DFT results

When intermetallic ZrAuIn (space group P63/mmc, #194) is calculated with GGA-PBEsol, the minimum optical phonon frequency ω_min at the Γ point (imaginary modes negative) is 38.61 cm⁻¹, the phonon resistivity ρph perpendicular to c at room temperature is 34.38 μΩ-cm, the c-axis ρe-ph at room temperature is 38.97 μΩ-cm, the electron-phonon coupling constant λ is 0.402 and the electron mean free path λ (300 K) is 6.618 nm.

We ran PET-OMAD-S (machine-learned potential) on intermetallic La3In2Ga (space group P-3m1, #164) (+0.75% strain applied along the [11-20] axis) (remark: doubtful: this method may have relaxed the cell to another structure than the given one) and found that its minimum optical phonon frequency ω_min at the Γ point (imaginary modes negative) is 24.77 cm⁻¹.

We ran HSE on Hg3NI3 (space group Pm, #6) and found that its minimum optical phonon frequency ω_min at the Γ point (imaginary modes negative) is 14.39 cm⁻¹.

When skippenite (Bi2Se2Te) (space group R-3m) (-1.5% biaxial strain in the (0001) plane) is calculated with LDA, the minimum optical phonon frequency ω_min at the Γ point (imaginary modes negative) is 46.19 cm⁻¹.

We ran MACE-MPA-0 (machine-learned potential) on CaF2-type NiSi2 (+3% strain applied along the [110] axis) and found that its minimum optical phonon frequency ω_min at the Γ point (imaginary modes negative) is 241.4 cm⁻¹.

We ran PET-OMat-S (machine-learned potential) on yttrium vanadium nitride (YVN2) (space group P63/mmc, #194) (using the YNbN2 cell parameters) and found that its minimum optical phonon frequency ω_min at the Γ point (imaginary modes negative) is 73.07 cm⁻¹.

When intermetallic TiRh3 (space group Pm-3m, #221) (-1.5% strain applied along the [111] axis) is calculated with HSE, the minimum optical phonon frequency ω_min at the Γ point (imaginary modes negative) is 169.5 cm⁻¹.

When LaAlO3 (space group Imma) is calculated with HSE, the minimum optical phonon frequency ω_min at the Γ point (imaginary modes negative) is 29.03 cm⁻¹.

When T′-La2CuO4 (space group I4/mmm, #139) is calculated with HISS, the minimum optical phonon frequency ω_min at the Γ point (imaginary modes negative) is 129.8 cm⁻¹.

When Ag4Al (space group Immm) (at 5 GPa) is calculated with GGA-PBEsol, the minimum optical phonon frequency ω_min at the Γ point (imaginary modes negative) is 68.05 cm⁻¹.

We ran PET-OMAD-S (machine-learned potential) on W4Cu (space group I4/m) and found that its minimum optical phonon frequency ω_min at the Γ point (imaginary modes negative) is 128.0 cm⁻¹.

We ran r²SCAN on intermetallic Li2Pb (space group Cmcm, #63) and found that its minimum optical phonon frequency ω_min at the Γ point (imaginary modes negative) is 27.60 cm⁻¹.

When LiTaF6 (space group C2/m) (on the lattice of LiVF6) is calculated with GGA-PBEsol, the minimum optical phonon frequency ω_min at the Γ point (imaginary modes negative) is -42.55 cm⁻¹, the orientationally averaged electronic relative permittivity εr,∞ is 2.191 and the polarization-averaged long-wavelength refractive index is 1.480.

We ran HISS on silver zinc vanadium oxide (AgZnVO4) (space group I-4, #82) ((100)-plane biaxial strain: +1.6%, cell clamped out of plane) and found that its minimum optical phonon frequency ω_min at the Γ point (imaginary modes negative) is 59.83 cm⁻¹.

When calcium zinc selenide (Ca4ZnSe5) (space group I-4m2, #119) is calculated with GGA-PBEsol, the minimum optical phonon frequency ω_min at the Γ point (imaginary modes negative) is 19.85 cm⁻¹, the orientationally averaged electronic relative permittivity εr,∞ is 4.599, the polarization-averaged long-wavelength refractive index is 2.144 and the birefringence (ne − no) is -0.046.

When Sc2SiGeO7 (space group Cm, #8) ((001)-plane biaxial strain: -2.25%, cell clamped out of plane) is calculated with r²SCAN, the minimum optical phonon frequency ω_min at the Γ point (imaginary modes negative) is 115.1 cm⁻¹, the orientationally averaged electronic relative permittivity εr,∞ is 3.456 and the polarization-averaged long-wavelength refractive index is 1.859.

When intermetallic Hf2ZrGa3 (space group Cmmm, #65) (biaxially strained by +0.75% in the (001) plane) is calculated with MACE-MPA-0 (machine-learned potential), the minimum optical phonon frequency ω_min at the Γ point (imaginary modes negative) is 82.18 cm⁻¹.

We ran SevenNet-l3i5 (machine-learned potential) on ScTiZr6Cu4 (space group I4mm) (+2.4% biaxial strain in the (001) plane, other dimensions held) and found that its minimum optical phonon frequency ω_min at the Γ point (imaginary modes negative) is 39.09 cm⁻¹.

When RhSbSe (space group P213, #198) (under 10 GPa pressure) is calculated with r²SCAN, the minimum optical phonon frequency ω_min at the Γ point (imaginary modes negative) is 108.7 cm⁻¹.

When zirconium vanadium carbide (ZrV2C2) (space group Immm, #71) is calculated with GGA-PBEsol, the minimum optical phonon frequency ω_min at the Γ point (imaginary modes negative) is 187.5 cm⁻¹, the electron-phonon coupling constant λ is 0.205 and the electron mean free path λ (300 K) is 11.73 nm.

When Ga2NAs (space group P-4m2) (on the lattice of Ga2NP) is calculated with GGA-PBEsol, the minimum optical phonon frequency ω_min at the Γ point (imaginary modes negative) is 47.36 cm⁻¹.

We ran PET-MAD-S 1.6 (machine-learned potential) on chalcopyrite CdSiAs2 (space group I-42d) and found that its minimum optical phonon frequency ω_min at the Γ point (imaginary modes negative) is 55.27 cm⁻¹.

We ran GGA-PBEsol on CsK2ScP2O8 (space group P-3m1, #164) (-1.2% strain applied along the [11-20] axis) and found that its minimum optical phonon frequency ω_min at the Γ point (imaginary modes negative) is 45.60 cm⁻¹, its orientationally averaged electronic relative permittivity εr,∞ is 3.064 and its polarization-averaged long-wavelength refractive index is 1.750.

When HfNb3CN3 (space group Amm2, #38) is calculated with GGA-PBEsol, the minimum optical phonon frequency ω_min at the Γ point (imaginary modes negative) is 100.5 cm⁻¹.